Q: What does ωB97M-V//r2SCAN+rVV10 give for Si$_{2}$Cl$_{6}$ on C-type (bixbyite) Y$_{2}$O$_{3}$(111) after fluorination to 3.1 bridging F per square nanometre (coverage 0.52 per nm², reacted: split into Si2Cl5 (on O and Y) and Cl (on Y), 1 Si-Cl bond opened) (remark: not checked against measurements; other products may be lower)?
A: The ΔE$_{ads}$, reactive, from the gas phase (exothermic < 0) is -4.80 eV.

Q: What does ωB97M-V//r2SCAN+rVV10 give for atomic N adsorbed on hydroxylated α-Al2O3(0001), with 5.1 terminal OH and 5.1 bridging OH per nm² (coverage 0.73 per nm², reacted: NH (with H from the surface, on Al and O)) (remark: not checked against measurements; other products may be lower)?
A: The ΔE$_{ads}$, reactive, from the gas phase (exothermic < 0) is -1.51 eV.

Q: What does r2SCAN+rVV10 give for ClF3 adsorbed on β-Si3N4(0001) with 6.0 OH and 6.0 NH per nm² (coverage 0.67 per nm², reacted: split into F2Cl (unbound) and F (unbound), 1 Cl-F bond opened) (remark: not checked against measurements; the surface is metastable, as it has a lower form; other products may be lower)?
A: The ΔE$_{ads}$, reactive, from the gas phase (exothermic < 0) is -1.24 eV.

Task: estimate the rev-vdW-DF2//r2SCAN+rVV10 result for NH2 adsorbed on diamond(111), with one H on each top C atom (coverage 1.14 per nm², reacted: NH3 (with H from the surface, unbound)) (remark: not checked against measurements; other products may be lower).
Answer: ΔE$_{ads}$, reactive, from the gas phase (exothermic < 0) -0.70 eV

Task: estimate the RPBE-D3//r2SCAN+rVV10 result for CF$_{2}$ on AlN(10-10) with full NH$_{2}$ coverage of the top Al atoms and full H coverage of the top N atoms (one per atom) (coverage 1.08 per nm², reacted: CHF2 (with H from the surface, on N)) (remark: not checked against measurements; other products may be lower).
Answer: ΔE$_{ads}$, reactive, from the gas phase (exothermic < 0) -2.79 eV

Q: What does r2SCAN+rVV10 give for trimethylindium adsorbed on clean ZrN(100) (coverage 0.73 per nm², reacted: split into InC2H6 (on N and Zr) and CH3 (on Zr), 1 In-C bond opened) (remark: this method missed its lab check; other products may be lower)?
A: The ΔE$_{ads}$, reactive, from the gas phase (exothermic < 0) is -2.29 eV.

Task: estimate the r2SCAN+rVV10 result for phenol adsorbed on bare monoclinic ZrO2(-111) (coverage 0.75 per nm², reacted: split into C6H5O (on Zr) and H (on O), 1 O-H bond opened) (remark: other products may be lower).
Answer: ΔE$_{ads}$, reactive, from the gas phase (exothermic < 0) -2.22 eV

Q: What does r2SCAN+rVV10 give for EtOH adsorbed on hydroxylated tetragonal SrTiO3(001), SrO-ended, with 3.3 OH that bridge two Sr and 3.3 lattice OH per nm² (coverage 0.83 per nm², reacted: split into C2H5O (on Sr) and H (on O), 1 O-H bond opened) (remark: not checked against measurements; the real surface's reconstruction is left out; the surface is metastable, as it has a lower form; other products may be lower)?
A: The ΔE$_{ads}$, reactive, from the gas phase (exothermic < 0) is -1.22 eV.

Q: What does HSE06-D3//r2SCAN+rVV10 give for CO on GaN(10-10) with full NH$_{2}$ coverage of the top Ga atoms and full H coverage of the top N atoms (one per atom) (coverage 1.01 per nm², reacted: CH2NO (with NH2 from the surface, on Ga)) (remark: not checked against measurements; other products may be lower)?
A: The ΔE$_{ads}$, reactive, from the gas phase (exothermic < 0) is -0.58 eV.

Task: estimate the r2SCAN+rVV10 result for GaMe3 adsorbed on α-cristobalite SiO2(101) with 4.9 Cl per nm² (coverage 0.61 per nm², reacted: split into GaC2H6Cl (with Cl from the surface, unbound) and CH3 (on Si), 1 Ga-C bond opened) (remark: not checked against measurements; other products may be lower).
Answer: ΔE$_{ads}$, reactive, from the gas phase (exothermic < 0) -1.21 eV

Q: What does rev-vdW-DF2//r2SCAN+rVV10 give for F$_{2}$/hexagonal La$_{2}$O$_{3}$(0001) (clean) (coverage 0.83 per nm², reacted: split into 2 × F (on La), 1 F-F bond opened) (remark: not checked against measurements)?
A: The ΔE$_{ads}$, reactive, from the gas phase (exothermic < 0) is -5.18 eV.

Task: estimate the HSE06-D3//r2SCAN+rVV10 result for hexafluoroacetylacetone (enol) adsorbed on bare monoclinic HfO2(001) (coverage 0.95 per nm², reacted: split into C5HO2F6 (on Hf and O) and H (on O), 1 O-H bond opened) (remark: not checked against measurements; the surface is metastable, as it has a lower form; other products may be lower).
Answer: ΔE$_{ads}$, reactive, from the gas phase (exothermic < 0) -4.34 eV

Q: What does r2SCAN+rVV10 give for WF$_{6}$ on clean 4H-SiC(11-20) (coverage 0.93 per nm², reacted: split into WF4 (on C and Si) and 2 × F (on Si), 2 W-F bonds opened) (remark: this method missed its lab check; other products may be lower)?
A: The ΔE$_{ads}$, reactive, from the gas phase (exothermic < 0) is -4.76 eV.

Q: What does r2SCAN+rVV10 give for B$_{2}$H$_{6}$ on C-type (bixbyite) In$_{2}$O$_{3}$(111) after fluorination to 3.4 bridging F per square nanometre (coverage 0.56 per nm², reacted: split into B2H5 (on O) and H (on O), 1 B-H bond opened) (remark: not checked against measurements; electrons probably enter the slab's conduction band, so it's sensitive to the cell and method; other products may be lower)?
A: The ΔE$_{ads}$, reactive, from the gas phase (exothermic < 0) is -1.17 eV.

Task: estimate the r2SCAN+rVV10 result for WCl$_{5}$ adsorption on the pristine TiN(111) slab with Ti termination (coverage 1.08 per nm², reacted: split into W (on Ti) and 5 × Cl (on Ti), 5 W-Cl bonds opened) (remark: this method missed its lab check; the slab's magnetism is unchecked; the slab's magnetism is probably much exaggerated; other products may be lower).
Answer: ΔE$_{ads}$, reactive, from the gas phase (exothermic < 0) -11.22 eV

Task: estimate the RPBE result for CO/(2×2)-O/Pt(111) with a quarter monolayer of fcc-site O (coverage 0.94 per nm², reacted: CO2 (with O from the surface, unbound)) (remark: not checked against measurements; the product may have another structure in this method; other products may be lower).
Answer: ΔE$_{ads}$, reactive, from the gas phase (exothermic < 0) -2.25 eV

Q: What does ωB97M-V//r2SCAN+rVV10 give for W(NtBu)2(NMe2)2 adsorbed on bare rutile TiO2(110) (coverage 0.65 per nm², reacted: split into WC10H24N3 (on O and Ti) and C2H6N (on Ti), 1 W-N bond opened) (remark: not checked against measurements; depends on the slab's thickness; other products may be lower)?
A: The ΔE$_{ads}$, reactive, from the gas phase (exothermic < 0) is -3.01 eV.

Q: What does rev-vdW-DF2//r2SCAN+rVV10 give for CF2 adsorbed on Ge(111), with one H on each top Ge atom (coverage 0.80 per nm², reacted: CHF2 (with H from the surface, on Ge)) (remark: not checked against measurements; other products may be lower)?
A: The ΔE$_{ads}$, reactive, from the gas phase (exothermic < 0) is -2.57 eV.

Task: estimate the vdW-DF2 result for Si$_{2}$Cl$_{6}$ on clean Ti(0001) (coverage 0.84 per nm², reacted: split into Si2 (on Ti) and 6 × Cl (on Ti), 6 Si-Cl bonds opened) (remark: the same calculation in r2SCAN+rVV10 missed its lab check; other products may be lower).
Answer: ΔE$_{ads}$, reactive, from the gas phase (exothermic < 0) -12.36 eV

Task: estimate the r2SCAN+rVV10 result for ClF$_{3}$ on clean Ta(110) (coverage 0.81 per nm², reacted: split into Cl (on Ta) and 3 × F (on Ta), 3 Cl-F bonds opened) (remark: this method missed its lab check).
Answer: ΔE$_{ads}$, reactive, from the gas phase (exothermic < 0) -16.39 eV

Q: What does HSE06-D3//r2SCAN+rVV10 give for WCl$_{5}$ adsorbed on the fluorinated wurtzite ZnO(10-10) surface with a surface F density of 11.9 nm⁻² (coverage 0.75 per nm², reacted: split into WOCl4 (with O from the surface, on Zn) and Cl (on Zn), 1 W-Cl bond opened) (remark: not checked against measurements; the surface is metastable, as it has a lower form; other products may be lower)?
A: The ΔE$_{ads}$, reactive, from the gas phase (exothermic < 0) is -2.30 eV.

Task: estimate the r2SCAN+rVV10 result for trimethylindium adsorbed on clean GaP(110) (coverage 0.80 per nm², reacted: split into InC2H6 (on P) and CH3 (on Ga), 1 In-C bond opened) (remark: this method missed its lab check; other products may be lower).
Answer: ΔE$_{ads}$, reactive, from the gas phase (exothermic < 0) -1.97 eV

Task: estimate the r2SCAN+rVV10 result for SiMe3(NMe2) adsorbed on GaAs(110), with one OH on each top Ga and one H on each top As (coverage 0.74 per nm², reacted: SiC5H16N (with H from the surface, unbound)) (remark: not checked against measurements; the surface is metastable, as it has a lower form; other products may be lower).
Answer: ΔE$_{ads}$, reactive, from the gas phase (exothermic < 0) -1.50 eV

Q: What does r2SCAN+rVV10 give for BCl3 adsorbed on bare Nb(110) (coverage 0.81 per nm², reacted: split into BCl (on Nb) and 2 × Cl (on Nb), 2 B-Cl bonds opened) (remark: this method missed its lab check; other products may be lower)?
A: The ΔE$_{ads}$, reactive, from the gas phase (exothermic < 0) is -5.35 eV.